r2SCAN run on MnGeO3 (manganese metagermanate) (C2/c), (001) surface, 7.7 Å thick film (remark: not the ground state) finished: IP = 5.06 eV
r2SCAN run on BiInF6 (R-3), (11-20) surface, 11.7 Å thick film finished: IP = 8.90 eV
LDA run on Ag2GeSTe2 (Cmc21), (100) surface, 6.5 Å thick film finished: IP = 5.28 eV
LDA run on HfS2Cl2, sheet finished: IP = 6.16 eV